According to r2SCAN+rVV10, the reaction O-[C5H10F3Si]* + MoO2Cl2 → O-MoOCl2(O[C5H10F3Si])* at a full inhibitor layer of (dimethylamino)dimethyl(3,3,3-trifluoropropyl)silane (bound by SiMe2(C2H4CF3)(NMe2) + H* → SiC5H10F3* + C2H7N; 2.1 per nm²), less one molecule per cell, on amorphous SiO2 with 4.1 OH per nm² (1.45 nm² cell) (remark: one patch of a glass that a learned potential made; the slab has a lower form) has a Bader charge of the reacting Si atom at the transition state of 3.00 e and a Bader charge of the reacting Mo atom at the transition state of 2.55 e.
According to r2SCAN+rVV10, the reaction C11H26NSi* + H2O → C11H27NSi + OH* at a full inhibitor layer of (dimethylamino)dimethyl(octyl)silane (bound by SiMe2(nOct)(NMe2) → SiC11H26N* + CH3*; 1.3 per nm²) on bare W(110) (1.48 nm² cell) (remark: crowded by its periodic images) has a Bader charge of the reacting Si atom at the transition state of 1.88 e, a Bader charge of the reacting C atom at the transition state of -0.69 e, a Bader charge of the reacting N atom at the transition state of -1.43 e, a Bader charge of the reacting O atom at the transition state of -1.16 e and a Bader charge of the reacting H atom at the transition state of 0.20 e.
At the r2SCAN+rVV10 level, the reaction Ru(dmbd)(CO)3 → Ru(dmbd)(CO)2* + CO (Ru(dmbd)(CO)3 = tricarbonyl(2,3-dimethylbutadiene)ruthenium) on hydrogen-terminated 4H-SiC(0001) surface with one H bonded to each topmost Si (surface cell area 0.98 nm²) (remark: on the hexagonally stacked one of this polytype's two terraces) shows a Bader charge of the reacting Si atom at the transition state of 2.86 e, a Bader charge of the reacting H atom at the transition state of -0.69 e, a Bader charge of the reacting Ru atom at the transition state of 0.77 e and a Bader charge of the reacting C atom at the transition state of 1.15 e.